DFT results

Al1 Mo4 N2 Ru1 in P6̄m2, under uniaxial strain of -1.5% in the [112̄0] direction, other dimensions fixed; MS1; density of states within about 0.2 eV of the Fermi energy: 0.589 states/eV per atom
Hf3 Pd1 Pt1 Zr3 in R3; HSE12s+SOC; density of states within about 0.2 eV of the Fermi energy: 0.832 states/eV per atom
Pt2PdNiSi4 in Pm; BLYP; density of states within about 0.2 eV of the Fermi energy: 0.316 states/eV per atom
Au3 Co3 Fe1 in Cm, +3% [100] uniaxial strain; DFT-r2SCAN; density of states within about 0.2 eV of the Fermi energy: 0.606 states/eV per atom; spin polarization near the Fermi level: -58.51 %; max. atomic spin moment m_s: 3.169 μ_B; E(ε) − E(0): 2.703 meV/atom; applied uniaxial stress (σ > 0 for tension): 1.906 GPa
Al3 Ni4 W1 in I4/mmm; DFT (LDA); density of states within about 0.2 eV of the Fermi energy: 0.528 states/eV per atom
AlB2-type molybdenum diboride, +0.5% [11̄00] uniaxial strain; DFT-HSE06; density of states within about 0.2 eV of the Fermi energy: 0.395 states/eV per atom; mean carrier speed at the Fermi energy: 7.826 10⁵ m/s; E(ε) − E(0): 0.291 meV/atom; applied uniaxial stress (σ > 0 for tension): 2.195 GPa
Hf2 S4 Sn1 Te2 in P3m1, (0001)-plane biaxial strain: -2.4%; DFT (LDA); density of states within about 0.2 eV of the Fermi energy: 0.312 states/eV per atom
Co1 Ni4 Pd2 in Imm2, keeping the Fe₂CoNi₄ lattice; DFT-r2SCAN; density of states within about 0.2 eV of the Fermi energy: 0.984 states/eV per atom; spin polarization near the Fermi level: -75.77 %; max. atomic spin moment m_s: 2.045 μ_B
Ge3 Pt2 Se5 in R3̄m, at a pressure of 3 GPa; DFT-HSE06 (remark: doubtful); density of states within about 0.2 eV of the Fermi energy: 0.339 states/eV per atom
Zr7In in Cmmm, at 3 GPa; DFT (LDA); density of states within about 0.2 eV of the Fermi energy: 1.263 states/eV per atom
RhSi2 in Fm-3m; rSCAN; density of states within about 0.2 eV of the Fermi energy: 0.327 states/eV per atom; mean carrier speed at the Fermi energy: 8.598 10⁵ m/s
Pt5Ni4Ag in P4/mmm; r²SCAN+rVV10; density of states within about 0.2 eV of the Fermi energy: 0.846 states/eV per atom; spin polarization near the Fermi level: -55.36 %; max. atomic spin moment m_s: 0.963 μ_B